Simulation summary

Ga4Al2PSb5 (P3m1) was studied in SCAN, where its heat of formation equals -0.18 eV atom⁻¹.